DFT results

Q: What does r2SCAN with HSE06 band edges give for Rh on amorphous Al2O3 (remark: a learned potential made the glass; doubtful)?
A: The Schottky barrier height for holes is 3.474 eV.

Q: What does r2SCAN with HSE06 band edges give for crystalline Mo on amorphous HfSiO4 (remark: a learned potential made the glass; doubtful)?
A: The Schottky barrier height for holes is 4.271 eV.

Q: What does r2SCAN with hybrid band edges give for the 4H-SiC/Ti0.9B0.1O1.19N0.51 interface (remark: a learned potential made the glass)?
A: The valence-edge offset (barrier for holes) is 0.881 eV.

Q: What does r2SCAN with hybrid band edges give for the 4H-SiC/Ba0.6Al0.4O1.2 interface (remark: a learned potential made the glass)?
A: The valence-edge offset (barrier for holes) is 1.844 eV.

Q: What does r2SCAN with hybrid band edges give for the GaN/Si0.8Sr0.2O1.8 interface (remark: a learned potential made the glass)?
A: The valence-edge offset (barrier for holes) is 1.838 eV.

Task: estimate the r2SCAN with HSE06 band edges result for the interface between crystalline Ti3V and ZrO2, interfacial oxygen 7 nm⁻² (remark: a learned potential made the glass; doubtful).
Answer: Schottky barrier height for holes 4.314 eV

Task: estimate the r2SCAN with HSE06 band edges result for the interface between FeRu and ZrO2 (remark: a learned potential made the glass; doubtful).
Answer: Schottky barrier height for holes 3.471 eV

Task: estimate the r2SCAN with HSE06 band edges result for BiHf on amorphous SiO2 (remark: a learned potential made the glass; doubtful).
Answer: Schottky barrier height for holes 5.073 eV

Q: What does r2SCAN+rVV10 with HSE06 band edges give for a PrMg2(100) (Fd-3m)/PbS(100) (Fm-3m) stack (remark: this method failed a lab check: a barrier's change between two metals on one substrate; 4f levels left out)?
A: The Schottky barrier height for holes is 0.15 eV.

Task: estimate the r2SCAN with hybrid band edges result for amorphous Sr0.8Ca0.2O1 on 4H-SiC (remark: a learned potential made the glass).
Answer: valence-edge offset (barrier for holes) 1.608 eV

Task: estimate the r2SCAN with hybrid band edges result for the 4H-SiC/YN0.14O1.29 interface (remark: a learned potential made the glass).
Answer: valence-edge offset (barrier for holes) 1.389 eV

Task: estimate the r2SCAN with HSE06 band edges result for crystalline Zr3VN4 on amorphous Al2O3 with 7 O/nm² between them (remark: a learned potential made the glass; doubtful).
Answer: Schottky barrier height for holes 3.543 eV